Calculated properties

[transition-state theory on RPBE//r²SCAN+rVV10] (100) face of silicon in the 2×1 reconstruction, with each dimer passivated by one NH2 and one H and NH2 confined to one side of the row, etch step (*Si)2(*SiH)Si(NH2) + HF(g) + H2O(g) → (*Si)2(*SiH)SiF + H2O(g) + NH3(g) (HF replacing NH2, with H2O as the proton's relay), cell area 1.18 nm² (remark: r2SCAN+rVV10 missed its lab check on barriers): log₁₀[k(25 °C)/s⁻¹] for reaction from the adsorbed complex = 6.4, log₁₀[k(250 °C)/s⁻¹] for reaction from the adsorbed complex = 9.0, log₁₀[k(600 °C)/s⁻¹] for reaction from the adsorbed complex = 10.4
[transition-state theory on r²SCAN+rVV10] otherwise H-terminated 4H-SiC(000-1), reaction SiHCl(g) → SiHCl* (addition to dangling bonds; the Si atom bridges the two sites) at two neighbouring top atoms (bare C and bare C), 0.98 nm² supercell (remark: this method missed its lab check on barriers; a spin crossing wasn't calculated; the saddle may be that of another motion): lg(k/s⁻¹), adsorbed state → TS, at 1100 °C = 12.0, lg(k/s⁻¹), adsorbed state → TS, at 1350 °C = 12.0, lg(k/s⁻¹), adsorbed state → TS, at 1600 °C = 12.0
[transition-state theory on HSE06-D3(BJ)//r²SCAN+rVV10] Ge(110) surface with all other surface sites capped by H, reaction SiH2CH3* → SiH* + CH4(g) (elimination from an adsorbed fragment; the group's CH3 leaves with one of its own H atoms) at two bonded surface atoms (Ge-SiH2CH3 and Ge-H), 1.36 nm² supercell (remark: not checked against measurements): common logarithm of the rate constant in s⁻¹ for going from the path's initial state over the barrier at 300 °C = -11.0, common logarithm of the rate constant in s⁻¹ for going from the path's initial state over the barrier at 400 °C = -7.3, common logarithm of the rate constant in s⁻¹ for going from the path's initial state over the barrier at 500 °C = -4.6
[transition-state theory on RPBE//r²SCAN+rVV10] hydroxylated monoclinic ZrO2(-111), with 4.5 bridging OH per nm², reaction (O)2Zr(C5H5)(NMe2)* + H2O → (O)2Zr(C5H5)(OH)* + HNMe2 (co-reactant's ligand exchange; following O-H* + ZrCp(NMe2)3 → O-Zr(C5H5)(NMe2)2* + HNMe2 and then O-H* + O-Zr(C5H5)(NMe2)2* → (O)2Zr(C5H5)(NMe2)* + HNMe2; the grafted Zr is bonded to three O of the surface), 1.33 nm² cell (remark: r2SCAN+rVV10 missed its lab check on barriers): lg(k/s⁻¹), adsorbed state → TS, at 400 °C = 10.0
[transition-state theory on rev-vdW-DF2//r²SCAN+rVV10] α-Al2O3(0001), hydroxylated, 15.3 bridging OH groups/nm², reaction O-H* + O-MoF5* → (O)2MoF4* + HF (later ligand exchange; following O-H* + MoF6 → O-MoF5* + HF; the grafted Mo is bonded to one O of the surface), 1.37 nm² supercell (remark: r2SCAN+rVV10 missed its lab check on barriers; a higher saddle may lie on the way; a lower path may exist): log10 of the rate coefficient for crossing the barrier, in s⁻¹, at 100 °C = -6.7, log10 of the rate coefficient for crossing the barrier, in s⁻¹, at 200 °C = -2.9, log10 of the rate coefficient for crossing the barrier, in s⁻¹, at 300 °C = -0.4, log10 of the rate coefficient for crossing the barrier, in s⁻¹, at 400 °C = 1.4
[transition-state theory on ωB97M-V//r²SCAN+rVV10] a-SiO2, surface OH number density = 4.1 per nm², etch step (*O)3Si(OH) + HF(g) + HF(g) → (*O)3SiF + HF(g) + H2O(g) (HF replacing OH, with a second HF as the proton's relay), site with one Si atom initially bonded to four O atoms (1.60, 1.63, 1.64, 1.64 Å), 1.45 nm² surface cell (remark: r2SCAN+rVV10 missed its lab check on barriers; one patch of a glass that a learned potential made; one site of one small amorphous model; the products lie above the transition state; the surface is metastable, as it has a lower form): log10 of the rate coefficient in s⁻¹ for crossing the activation barrier from the adsorbed state, 25 °C = -1.2, log10 of the rate coefficient in s⁻¹ for crossing the activation barrier from the adsorbed state, 250 °C = 4.1, log10 of the rate coefficient in s⁻¹ for crossing the activation barrier from the adsorbed state, 600 °C = 6.8
[transition-state theory on HSE06-D3(BJ)//r²SCAN+rVV10] clean GaP (110), reaction Mg (adatom) + Ga (top layer) → Mg (top layer) + Ga (adatom) (an adatom's exchange into the top layer), 1.25 nm² supercell (remark: not checked against measurements): log10 of the rate coefficient for crossing the barrier, in s⁻¹, at 400 °C = 3.6, log10 of the rate coefficient for crossing the barrier, in s⁻¹, at 550 °C = 5.4, log10 of the rate coefficient for crossing the barrier, in s⁻¹, at 700 °C = 6.6
[transition-state theory on RPBE//r²SCAN+rVV10] adsorbate-free Si(001)-2×1 with one Sb atom on the nearest crystallographically similar top site not bonded to the site, reaction PH3(g) → PH2* + H* (dissociative adsorption) at the two atoms of one dimer (bare Si and bare Si), 2.36 nm² supercell (remark: r2SCAN+rVV10 missed its lab check on barriers; the adsorbed state is at another site): lg(k/s⁻¹), adsorbed state → TS, at 400 °C = 7.8, lg(k/s⁻¹), adsorbed state → TS, at 600 °C = 8.9, lg(k/s⁻¹), adsorbed state → TS, at 800 °C = 9.6, lg(k/s⁻¹), adsorbed state → TS, at 1000 °C = 10.0
[transition-state theory on r²SCAN+rVV10] otherwise bare Si0.25Ge0.75(001)-2×1, reaction H* + H* → H2(g) (recombinative desorption) at neighbouring atoms of two dimers in one row (Si-H and Si-H), 2.51 nm² supercell (remark: this method missed its lab check on barriers; one random arrangement of the alloy): log10 of the rate coefficient for crossing the barrier, in s⁻¹, at 300 °C = -4.3, log10 of the rate coefficient for crossing the barrier, in s⁻¹, at 400 °C = -1.7, log10 of the rate coefficient for crossing the barrier, in s⁻¹, at 500 °C = 0.3
[transition-state theory on RPBE//r²SCAN+rVV10] (001)-oriented silicon substrate with a clean 2×1 germanium cap three atomic layers thick, reaction PH3(g) → PH2* + H* (dissociative adsorption) at the two atoms of one dimer (bare Ge and bare Ge), 2.36 nm² supercell (remark: r2SCAN+rVV10 missed its lab check on barriers): lg(k/s⁻¹), adsorbed state → TS, at 800 °C = 8.3
[transition-state theory on HSE06-D3(BJ)//r²SCAN+rVV10] (01-12) face of α-AlF3 after addition of one AlF3 formula unit, ligand transfer F* + NbCl5 → Cl* + NbFCl4, which hands Cl to the added Al atom (originally bonded to 5 F), 1.92 nm² supercell (remark: r2SCAN+rVV10 missed its lab check on barriers; a higher saddle may lie on the way; a lower path may exist; the barrier may be largely the molecule's release from another site; the products lie above the transition state): log10 of the rate coefficient in s⁻¹ for crossing the activation barrier from the adsorbed state, 150 °C = -5.7, log10 of the rate coefficient in s⁻¹ for crossing the activation barrier from the adsorbed state, 250 °C = -2.1, log10 of the rate coefficient in s⁻¹ for crossing the activation barrier from the adsorbed state, 350 °C = 0.3
[transition-state theory on HSE06-D3(BJ)//r²SCAN+rVV10] H-covered Ge(001)-2×1 doped with a single Sn atom at the first atom's dimer-partner site, reaction H* + H* → H2(g) (recombinative desorption) at neighbouring atoms of two dimers in one row (Ge-H and Ge-H), 2.56 nm² supercell (remark: r2SCAN+rVV10 missed its lab check on barriers): log10 of the rate coefficient for crossing the barrier, in s⁻¹, at 300 °C = -1.6, log10 of the rate coefficient for crossing the barrier, in s⁻¹, at 400 °C = 0.6, log10 of the rate coefficient for crossing the barrier, in s⁻¹, at 500 °C = 2.3